First-principles data

Compound	Case	Method	Remark	Energy of the highest occupied state measured from the wurtzite film's, with the anions as the common reference [eV]	Lowest unoccupied level with respect to that of the wurtzite film, using the anions for alignment [eV]
h-BN-like AlN with 4.17% B substitution on the cation sublattice, layers constrained to be planar	clamped to the wurtzite phase's (0001) plane at +1% biaxial strain, one quasi-random Al46B2N48 cell	HSE06 on r2SCAN+rVV10 geometries	not checked against measurements	1.25	0.51
h-BN-like GaN with 8.33% Gd substitution on the cation sublattice, layers constrained to be planar	clamped to the wurtzite phase's (0001) plane at -1% biaxial strain, one quasi-random Ga44Gd4N48 cell	HSE06 on r2SCAN+rVV10 geometries	not checked against measurements; 4f levels left out	0.10	-0.05
h-BN-like AlN with 8.33% Gd substitution on the cation sublattice, layers constrained to be planar	clamped to the wurtzite phase's (0001) plane at -1% biaxial strain, one quasi-random Al44Gd4N48 cell	HSE06 on r2SCAN+rVV10 geometries	not checked against measurements; 4f levels left out	1.10	-0.13
h-BN-like ZnO with 16.7% Mg substitution on the cation sublattice, layers constrained to be planar	clamped to the wurtzite phase's (0001) plane at +2% biaxial strain, one quasi-random Zn40Mg8O48 cell	HSE06 on r2SCAN+rVV10 geometries	not checked against measurements	0.08	0.43
h-BN-like AlN with 16.7% Y substitution on the cation sublattice, layers constrained to be planar	clamped to the wurtzite phase's (0001) plane at 0% biaxial strain, one quasi-random Al40Y8N48 cell	HSE06 on r2SCAN+rVV10 geometries	not checked against measurements	1.18	-0.19
h-BN-like GaN with 33.3% Sc substitution on the cation sublattice, layers constrained to be planar	clamped to the wurtzite phase's (0001) plane at +3% biaxial strain, one quasi-random Ga32Sc16N48 cell	HSE06 on r2SCAN+rVV10 geometries	not checked against measurements	0.58	0.30